{"compound": "Y3Rh4Hg", "space_group": "#166", "method": "Meep, on r2SCAN", "dense-line contrast of the mask [%]": 93.5, "reticle-induced offset in best focus between two pitches [nm]": 8.6}
{"compound": "LaCu2Sb2", "space_group": "#129", "method": "Meep, on r2SCAN", "dense-line contrast of the mask [%]": 92.7, "reticle-induced offset in best focus between two pitches [nm]": 9.9}
{"compound": "LaHf2Ir2", "space_group": "I4/mmm", "method": "Meep, on r2SCAN", "dense-line contrast of the mask [%]": 93.4, "reticle-induced offset in best focus between two pitches [nm]": 9.5}
{"compound": "A15 V3Pt", "space_group": "#223", "method": "Meep, on r2SCAN", "dense-line contrast of the mask [%]": 92.4, "reticle-induced offset in best focus between two pitches [nm]": 10.0}
{"compound": "HoNiIn5", "space_group": "#123", "method": "Meep, on r2SCAN+rVV10", "dense-line contrast of the mask [%]": 92.5, "reticle-induced offset in best focus between two pitches [nm]": 15.4}
{"compound": "La2Ni3Rh", "space_group": "#166", "method": "Meep, on r2SCAN", "dense-line contrast of the mask [%]": 92.3, "reticle-induced offset in best focus between two pitches [nm]": 14.8}
{"compound": "Ir2SnSb", "space_group": "#187", "method": "Meep, on r2SCAN+rVV10", "dense-line contrast of the mask [%]": 93.7, "reticle-induced offset in best focus between two pitches [nm]": 7.2}
{"compound": "K12Au5Bi", "space_group": "#71", "method": "Meep, on r2SCAN", "dense-line contrast of the mask [%]": 96.7, "reticle-induced offset in best focus between two pitches [nm]": 18.8}
{"compound": "Ti3SnO", "space_group": "#221", "method": "Meep, on r2SCAN", "dense-line contrast of the mask [%]": 92.7, "reticle-induced offset in best focus between two pitches [nm]": 10.3}
{"compound": "Pr2CuBi4", "space_group": "#115", "method": "Meep, on r2SCAN", "dense-line contrast of the mask [%]": 93.2, "reticle-induced offset in best focus between two pitches [nm]": 10.1}
{"compound": "Ca4Ni3In16", "space_group": "#25", "method": "Meep, on r2SCAN", "dense-line contrast of the mask [%]": 93.5, "reticle-induced offset in best focus between two pitches [nm]": 17.6}
{"compound": "Nb2MoRu", "space_group": "#225", "method": "Meep, on r2SCAN", "dense-line contrast of the mask [%]": 90.8, "reticle-induced offset in best focus between two pitches [nm]": 13.8}
{"compound": "Fe3Ni13", "space_group": "#123", "method": "Meep, on r2SCAN", "dense-line contrast of the mask [%]": 94.9, "reticle-induced offset in best focus between two pitches [nm]": 9.0}
{"compound": "IrIn", "space_group": "#221", "method": "Meep, on r2SCAN", "dense-line contrast of the mask [%]": 96.9, "reticle-induced offset in best focus between two pitches [nm]": 5.0}
{"compound": "Zr2Cd", "space_group": "#139", "method": "Meep, on r2SCAN", "dense-line contrast of the mask [%]": 93.1, "reticle-induced offset in best focus between two pitches [nm]": 11.5}
{"compound": "RuTaO4", "space_group": "I41md", "method": "Meep, on r2SCAN", "dense-line contrast of the mask [%]": 99.8, "reticle-induced offset in best focus between two pitches [nm]": 9.5}
{"compound": "hexagonal Nb5Ge3", "method": "Meep, on r2SCAN+rVV10", "dense-line contrast of the mask [%]": 95.0, "reticle-induced offset in best focus between two pitches [nm]": 5.3}
{"compound": "Sr3MgPd", "space_group": "Cm", "method": "Meep, on r2SCAN", "dense-line contrast of the mask [%]": 96.5, "reticle-induced offset in best focus between two pitches [nm]": 19.1}
{"compound": "α-Fe", "method": "Meep, on r2SCAN", "dense-line contrast of the mask [%]": 94.3, "reticle-induced offset in best focus between two pitches [nm]": 16.3}
{"compound": "Pt", "space_group": "#225", "method": "Meep, on r2SCAN", "dense-line contrast of the mask [%]": 98.0, "reticle-induced offset in best focus between two pitches [nm]": 7.6}
{"compound": "PdAsSe", "space_group": "#198", "method": "Meep, on r2SCAN+rVV10", "dense-line contrast of the mask [%]": 95.8, "reticle-induced offset in best focus between two pitches [nm]": 8.5}
{"compound": "NaIr2Ga2", "space_group": "#129", "method": "Meep, on r2SCAN", "dense-line contrast of the mask [%]": 96.0, "reticle-induced offset in best focus between two pitches [nm]": 10.8}
{"compound": "BaZn3Al2", "space_group": "Cmcm", "method": "Meep, on r2SCAN", "dense-line contrast of the mask [%]": 94.3, "reticle-induced offset in best focus between two pitches [nm]": 19.0}
{"compound": "Co3Ni8", "space_group": "C2/m", "method": "Meep, on r2SCAN", "dense-line contrast of the mask [%]": 95.6, "reticle-induced offset in best focus between two pitches [nm]": 7.3}
{"compound": "MnFe5Co6", "space_group": "#71", "method": "Meep, on r2SCAN", "dense-line contrast of the mask [%]": 94.5, "reticle-induced offset in best focus between two pitches [nm]": 12.6}
{"compound": "DyFe2Ge2", "space_group": "I4/mmm", "method": "Meep, on r2SCAN", "dense-line contrast of the mask [%]": 94.2, "reticle-induced offset in best focus between two pitches [nm]": 6.7}
{"compound": "HfRuGa", "space_group": "P-62m", "method": "Meep, on r2SCAN", "dense-line contrast of the mask [%]": 95.3, "reticle-induced offset in best focus between two pitches [nm]": 6.6}
{"compound": "LaNi5In", "space_group": "P63/mmc", "method": "Meep, on r2SCAN", "dense-line contrast of the mask [%]": 93.0, "reticle-induced offset in best focus between two pitches [nm]": 12.3}
{"compound": "YFe2Ge2", "space_group": "#139", "method": "Meep, on r2SCAN", "dense-line contrast of the mask [%]": 94.4, "reticle-induced offset in best focus between two pitches [nm]": 7.0}
{"compound": "rock salt SnAs", "space_group": "#225", "method": "Meep, on r2SCAN", "dense-line contrast of the mask [%]": 93.8, "reticle-induced offset in best focus between two pitches [nm]": 10.9}
{"compound": "NpRu6Al5", "space_group": "C2/m", "method": "Meep, on r2SCAN", "dense-line contrast of the mask [%]": 97.3, "reticle-induced offset in best focus between two pitches [nm]": 5.5}
{"compound": "ZrTiW4", "space_group": "F-43m", "method": "Meep, on r2SCAN", "dense-line contrast of the mask [%]": 91.8, "reticle-induced offset in best focus between two pitches [nm]": 10.8}